According to PBEsol, Hf3Zr4C2N5 (I4mm) (+0.8% biaxial strain in the (001) plane) has a lattice parameter along the a axis of 3.249 Å, a unit-cell parameter c of 31.89 Å, a crystallographic density D_x of 9.812 g/cm3, a mean nearest-neighbor separation of 2.256 Å, a shortest C–neighbor distance in the first coordination shell of 2.210 Å and a largest C–ligand distance in the first coordination shell of 2.340 Å.
According to PBEsol, a sheet of SnSb2Te4 has a CBM depth below vacuum of 4.28 eV.
According to PBE, Hf₂RuSiO₈ (P4̄m2, no. 115) (at 1.5 GPa) has a lattice parameter along the a axis of 3.437 Å, a unit-cell parameter c of 10.30 Å, a crystallographic density D_x of 8.382 g/cm3, a mean nearest-neighbor separation of 1.993 Å and an average Ru-site bond length (4 nearest neighbors) of 2.026 Å.
At the PBEsol level, TeMoO₆ (P4/mmm, no. 123) (in the WMoO₆ lattice) (remark: doubtful) shows an electronic DOS in a window of about ±0.2 eV centered on the Fermi energy of 0.136 states/eV per atom.